DFT results

1. K₅Ge₂Se₅ [P1̄, triclinic]: r²SCAN+rVV10 net magnetic moment μ 0.00 μB per atom
2. LiAg3Si2O6 [Pca21], temperature: 300: r²SCAN+rVV10 lattice thermal conductivity along [001] at 300 K obtained by solving the BTE with r2SCAN force constants 0.96 W/m-K
3. NaVW2S6 [P63/mcm], temperature: 300: r²SCAN+rVV10 κ_L along the highest-κ direction at 300 K (r2SCAN, BTE) 14.79 W/m-K, average lattice thermal conductivity κ_L at 300 K without isotope scattering (Boltzmann transport equation, r2SCAN) 10.25 W/m-K, fractional four-phonon contribution to the inverse lifetime of heat-carrying phonons at 300 K from Boltzmann transport theory at the r2SCAN level 8.6 %, Λ at κ_cum/κ_L = 0.5 (r2SCAN phonon BTE, 300 K) 65.1 nm, κ_L along a at 300 K (BTE, r2SCAN) 14.79 W/m-K, lattice thermal conductivity along the b axis at 300 K (BTE, r2SCAN) 14.79 W/m-K
4. AuGaS2 [Ibam]: HSEsol total (electronic + ionic) dielectric constant 7.7